DFT results

According to r2SCAN+rVV10, the Cr_{Bi} defect in trirutile MgBi2O6 (1 in every 8 substituted) has a substitution energy of -2.2 eV. According to DFT-HSE06, the (0001) surface of NiCu2 (space group P-3m1) (12.2 Å film) (remark: doubtful: it includes the strain energy of another functional's geometry) has a surface energy of 1.4 J/m2. At the rVV10 level, the neutral V_{S} defect (site 2 of 4) in hexagonal ZrWMo2S8 (space group P-6m2) (36 atoms per supercell) shows a density of states within about 0.4 eV of the Fermi level of 0.187 states/eV per atom. According to HSE12s, the (11-20) surface of GdGa2 (space group P6/mmm) (6.3 Å film) (remark: doubtful: it includes the strain energy of another functional's geometry) has a surface energy of 1.4 J/m2. At the DFT-r2SCAN level, the (100) surface plane of tetragonal ScHfTi2Sb2 (space group I4mm) (7.9 Å slab) shows a work function of 3.9 eV. According to EAM (force field), tetragonal Co3NiPt4 (space group I4/mmm) has a bulk modulus of 230 GPa. According to DFT-HSE06, tetragonal Zr4Ag (space group I4/mmm) has a theoretical band gap of 0.0 eV. According to DFT-HSE06, triclinic Cd3In2GeO8 (space group P1) has a theoretical widest gap near the Fermi level of 1.948 eV and a theoretical gap between filled and empty levels of 1.948 eV.